DFT results

CuPt-ordered In$_{0.5}$Ga$_{0.5}$As, neutral As-on-Ga antisite, 28-atom supercell, referenced to the pure elements by SevenNet-0 (machine-learned potential) -> defect formation energy 1.18 eV
In2PAs in R3m, neutral As vacancy (site 1 of 2), 32-atom cell, from the pure elements by DFT (PBE) -> defect formation energy 2.24 eV
MgZn$_{2}$As$_{2}$P$_{4}$ in P$\bar{4}$2m, No. 111, neutral As-on-Mg antisite, 36-atom supercell, referenced to the pure elements by DFT-LDA -> defect formation energy 1.62 eV
Sc$_{3}$Ga$_{2}$AlN$_{6}$ in Cm, No. 8, neutral Ga-site vacancy (site 2 of 2), 36-atom supercell, referenced to the pure elements by r²SCAN+rVV10 (remark: doubtful: it includes the strain energy of another functional's geometry) -> defect formation energy 6.82 eV
InGaPAs in R3m, neutral P vacancy, 28-atom cell, from the pure elements by PBE+D3(BJ) (remark: doubtful: it includes the strain energy of another functional's geometry) -> defect formation energy 2.57 eV
MgSn$_{5}$O$_{6}$ in Cm, No. 8, neutral Sn-site vacancy (site 5 of 5), 36-atom supercell, referenced to the pure elements by DFT-LDA (remark: doubtful: it includes the strain energy of another functional's geometry) -> defect formation energy 2.65 eV
spinel ZnGa2O4 in Fd-3m, neutral Ga-on-Zn antisite, 28-atom cell, from the pure elements by SevenNet-0 (machine-learned potential) -> defect formation energy 0.39 eV
W2B in I4/mcm, neutral W vacancy, 24-atom cell, B-rich by DFT (PBE) (remark: doubtful: it includes the strain energy of another functional's geometry) -> defect formation energy 2.18 eV
Sn2S2SeTe in P1, neutral Se vacancy (site 1 of 2), 24-atom cell, from the pure elements by rVV10 -> defect formation energy 0.88 eV
HfNbS$_{4}$ in P$\bar{3}$m1, No. 164, neutral Li interstitial, 24-atom supercell, referenced to the pure elements by r²SCAN+D3(BJ) -> defect formation energy -2.06 eV
Zr4Al3 in Cmmm, neutral Zr vacancy (8-fold site), 28-atom cell, Al-rich by PET-OMAD-S (machine-learned potential) -> defect formation energy 1.43 eV
NiPtF$_{6}$ in R$\bar{3}$, No. 148, neutral Pt-on-Ni antisite, 32-atom supercell, referenced to the pure elements by DFT (PBEsol) -> defect formation energy 3.55 eV
half-Heusler YNiBi in F$\bar{4}$3m, No. 216, neutral B interstitial, 24-atom supercell, referenced to the pure elements by r2SCAN meta-GGA (remark: doubtful: it includes the strain energy of another functional's geometry) -> defect formation energy 3.93 eV
TiMoN$_{2}$ in P$\bar{3}$m1, No. 164, neutral H interstitial, +0.5% biaxial (0001) strain, 36-atom supercell, elemental reference states by MACE-MPA-0 (machine-learned potential) -> defect formation energy 1.42 eV
ordered Si$_{2.5}$Ge$_{0.5}$N$_{4}$ in Pm, No. 6, neutral F interstitial, 28-atom supercell, referenced to the pure elements by DFT (PBEsol) (remark: doubtful: the cell isn't fully relaxed) -> defect formation energy -0.27 eV
InGaAsSb in P3m1, No. 156, neutral As-site vacancy (next to 1 Ga and 3 In), 32-atom supercell, referenced to the pure elements by DFT (PBE) -> defect formation energy 2.13 eV